Computed values

low-density non-crystalline InGaZnO₄ (mass density 4.75 g/cm³), O atom (bonded to 1 In and 3 Zn; 3.11 Å from the defect) at an O vacancy holding two H (charge +2; as one H on metal and a hydroxyl; the missing O was bonded to 1 Ga and 2 Zn; nearest metals Ga at 1.8 Å, Zn at 2.5 Å, Zn at 2.8 Å, In at 3.1 Å and Ga at 3.7 Å)
functional: HSE06 on r2SCAN geometries
remark: such values missed their lab check; a learned potential made the glass
¹⁷O C_Q: -2.50 MHz